Calculated properties

thermal (non-plasma) ALD of MoSi$_2$ on the Mo/Si-terminated tetragonal MoSi$_2$(110) surface, MoCl$_5$ first, then SiHCl$_3$, then H$_2$ (doses: 10 Pa for 2 s then 100 Pa for 10 s then 100 Pa for 10 s, with 5 s purges) was studied in a mean-field microkinetic model on optB88-vdW//rev-vdW-DF2 (worse than guessing on published processes) (remark: this model missed its lab check; some by-products' volatility is assumed; a dose's limit may be the assumed depth at some temperatures), where its lowest temperature of the ALD window (scanned from 50 to 400 °C) equals 300 °C and its highest temperature of the ALD window (scanned from 50 to 400 °C) equals 400 °C.